* V6RuIr5 (space group P2/m, #10): r2SCAN heat of formation -0.50 eV/atom